Ge1 Si1 (C2/c, monoclinic)
functional: DFT (LDA)
N(E) within ~0.2 eV of E$_F$: 0.135 states/eV per atom

ZrGe (Cmcm)
functional: DFT-PBEsol
remark: doubtful
Fermi velocity averaged over the Fermi surface: 3.949 10⁵ m/s

Au1 H2 Na1 O2 (Pm, monoclinic), at 4 GPa
functional: DFT-PBE
N(E) within ~0.2 eV of E$_F$: 0.116 states/eV per atom

ZnO (zinc(II) oxide) (F$\bar{4}$3m, cubic)
functional: MACE-MPA-0 (machine-learned potential)
longitudinal wave speed c$_L$ in a polycrystal: 5.827 km s⁻¹
transverse sound velocity v$_t$ of the polycrystalline aggregate: 2.759 km s⁻¹
Debye temperature from elastic constants: 399.0 K
observed: ZnO (P63mc): longitudinal speed of sound = 6.33 km/s; ZnO (wurtzite, P63mc): transverse speed of sound = 2945 m/s, Debye temperature = 400 K (300 K)

Co1 Mn1 Ni6 (P4/mmm, tetragonal), under biaxial strain of -0.8% in the (001) plane
functional: MEAM (force field)
mean atomic volume: 11.1 Å^3/atom

GeSSe (C2/m)
functional: PET-MAD-S 1.6+D3(BJ) (machine-learned potential)
incompressibility: 41 GPa

C4 Si3 Ti1 (P3m1, trigonal)
functional: SevenNet-0 (machine-learned potential)
lowest zone-centre optic mode frequency (negative when imaginary): 109.8 cm^-1

Pb3S2Se (P-3m1)
functional: MS2
remark: doubtful: it includes the strain energy of another functional's geometry
ΔH$_f$: -0.51 eV atom⁻¹

Sc2TaVO8 (I-4), +3% biaxial strain in the (001) plane
functional: DFT-PBEsol
strain energy: 21.38 meV per atom
average in-plane normal stress (+ tensile, − compressive): 9.944 GPa

rhombohedral BFO, under biaxial strain of +1.5% in the (0001) plane
functional: DFT-PBEsol
out-of-plane strain normal to (0001): -1.224 %

Ge5Si6C5 (Cm)
functional: DFT-r2SCAN
N(E) within ~0.4 eV of E$_F$: 0.101 states/eV per atom

PbSiGe2 (P-4m2), -0.5% uniaxial strain along [110]
functional: DFT-PBEsol
average transverse strain: 0.158 %